Q: What does r2SCAN+rVV10 give for m-ZrO<sub>2</sub> (space group P21/c) with substitutional Y at 3.12% and Gd at 3.12% of cation sites plus charge-compensating vacancies at 1.56% of O sites (stress-free, one quasi-random Zr30YGdO63 cell)?
A: The effective coordination number of Y is 6.8, the mean bond length of Y is 2.275 Å, the effective coordination number of Zr is 6.6, the mean bond length of Zr is 2.139 Å, the effective coordination number of Gd is 6.8 and the mean bond length of Gd is 2.293 Å.

Task: estimate the r2SCAN+rVV10 result for Hf<sub>0.5</sub>Zr<sub>0.5</sub>O<sub>2</sub> + 6.25 at.% Y + 6.25 at.% P (cation basis), orthorhombic Pbca, antipolar (stress-free, one quasi-random Hf14Zr14Y2P2O64 cell).
Answer: effective coordination number of Y 6.2, mean bond length of Y 2.255 Å, effective coordination number of Hf 6.6, mean bond length of Hf 2.125 Å, effective coordination number of Zr 6.4 and mean bond length of Zr 2.138 Å

Task: estimate the r2SCAN+rVV10 result for non-polar orthorhombic (Pbcn) Hf0.5Zr0.5O2 with Y on 3.12% of the cation sites and H on 1.56% of the anion sites (stress-free, one quasi-random Zr16Hf15YO63H cell).
Answer: effective coordination number of Y 6.0, mean bond length of Y 2.232 Å, effective coordination number of Hf 5.8, mean bond length of Hf 2.080 Å, effective coordination number of Zr 5.8 and mean bond length of Zr 2.094 Å

Q: What does r2SCAN+rVV10 give for tetragonal (P42/nmc) HfO2 with Y on 12.5% of the cation sites and Mo on 6.25% of the cation sites (stress-free, one quasi-random Hf26Y4Mo2O64 cell) (remark: the tetragonal cell is distorted, and is tetragonal only on average)?
A: The effective coordination number of Y is 7.6, the mean bond length of Y is 2.305 Å, the effective coordination number of Hf is 6.7, the mean bond length of Hf is 2.141 Å, the effective coordination number of Mo is 4.5 and the mean bond length of Mo is 1.832 Å.